Simulation summary

HSE06 run on SrYZn (P4/nmm) finished: density of states within about 0.2 eV of the Fermi energy = 0.832 states/eV per atom
r²SCAN run on GaIn4PSb4 (R3m) finished: density of states within about 0.2 eV of the Fermi energy = 0.037 states/eV per atom
HSE06 run on CNb2Pd (R-3m) finished: density of states within about 0.2 eV of the Fermi energy = 0.555 states/eV per atom, mean magnitude of the group velocity on the Fermi surface = 5.262 10⁵ m/s
LDA run on Ir (I4/mmm) finished: density of states within about 0.2 eV of the Fermi energy = 1.141 states/eV per atom, mean magnitude of the group velocity on the Fermi surface = 6.753 10⁵ m/s
LAK run on MoZn4Zr (F-43m), under biaxial strain of +0.5% in the (111) plane finished: density of states within about 0.2 eV of the Fermi energy = 0.398 states/eV per atom
SCAN run on Cu3PSe4 (P-43m), (001)-plane biaxial strain: +1%, cell clamped out of plane finished: density of states within about 0.2 eV of the Fermi energy = 0.329 states/eV per atom
r²SCAN run on AlCuNiTi (F-43m) finished: density of states within about 0.2 eV of the Fermi energy = 0.481 states/eV per atom, mean magnitude of the group velocity on the Fermi surface = 3.301 10⁵ m/s
PBEsol run on As4Cd2SiSn (I-42m), [100] axis strained uniaxially by +3.6% finished: density of states within about 0.2 eV of the Fermi energy = 0.107 states/eV per atom, strain energy = 4.613 meV atom⁻¹, axial stress under uniaxial loading (tensile positive) = 1.661 GPa